DFT results

r2SCAN+rVV10 run on Sc2Ge2Te5 [P-3m1] finished: formation energy = -0.77 eV/atom
r2SCAN+rVV10 run on Sc2ZrSiP2S12 [P-1] finished: formation energy = -1.15 eV/atom
r2SCAN+rVV10 run on Cu2S (cuprous sulfide) [Cmcm], no spin finished: formation energy = -0.18 eV/atom [experiment: Cu2S (P21/c): formation enthalpy -19 kcal/mol (crystalline, from alpha sulfur)]
DFT (r2SCAN) run on Al2Ba2Te5 [Cmc21] finished: formation energy = -1.22 eV/atom